DFT results

- scandium hafnium carbide Sc2Hf2C3 in C2/m, no. 12: r2SCAN modulus of rigidity (G) 119 GPa, Young's modulus 285 GPa, Poisson's ratio (μ) 0.19, crystal density 7.86 g cm⁻³, bulk modulus B 153 GPa, elastic anisotropy index Aᵁ 0.07
- Rh-Pd-Au-Sn compound RhPdAuSn in Pmmm, no. 47: r2SCAN modulus of rigidity (G) 56.4 GPa, Young's modulus 153 GPa, Poisson's ratio (μ) 0.35, crystal density 13.3 g cm⁻³, bulk modulus B 172 GPa, elastic anisotropy index Aᵁ 0.74
- WMoSeS3 in P3m1: r2SCAN+rVV10 modulus of rigidity (G) 40.3 GPa, Young's modulus 98.0 GPa, Poisson's ratio (μ) 0.22, crystal density 6.73 g cm⁻³, bulk modulus B 40.7 GPa, elastic anisotropy index Aᵁ 5.4
- ternary skutterudite Rh2Ge3Se3 in R-3: r2SCAN modulus of rigidity (G) 68.1 GPa, Young's modulus 169 GPa, Poisson's ratio (μ) 0.24, crystal density 6.92 g cm⁻³, bulk modulus B 110 GPa, elastic anisotropy index Aᵁ 0.05 [observed: RhGe1.5Se1.5 (alloy, skutterudite-type, ordered anions, R-3): density 7.03 g/cm³ (298 K, X-ray density)]
- Co-Rh-Pt compound Co2Rh3Pt4 in C2/m, no. 12: r2SCAN modulus of rigidity (G) 105 GPa, Young's modulus 274 GPa, Poisson's ratio (μ) 0.31, crystal density 15.8 g cm⁻³, bulk modulus B 235 GPa, elastic anisotropy index Aᵁ 0.74
- calcium magnesium tin telluride Ca2MgSn3Te6 in C2/m, no. 12: r2SCAN+rVV10 modulus of rigidity (G) 25.2 GPa, Young's modulus 63.5 GPa, Poisson's ratio (μ) 0.26, crystal density 5.41 g cm⁻³, bulk modulus B 43.5 GPa, elastic anisotropy index Aᵁ 1.4
- calcium magnesium germanide Ca2Mg6Ge3 in P-62m, no. 189: r2SCAN modulus of rigidity (G) 25.1 GPa, Young's modulus 63.4 GPa, Poisson's ratio (μ) 0.27, crystal density 2.83 g cm⁻³, bulk modulus B 45.0 GPa, elastic anisotropy index Aᵁ 0.49
- perovskite LaErO3: r2SCAN modulus of rigidity (G) 71.5 GPa, Young's modulus 186 GPa, Poisson's ratio (μ) 0.30, crystal density 7.89 g cm⁻³, bulk modulus B 152 GPa, elastic anisotropy index Aᵁ 0.05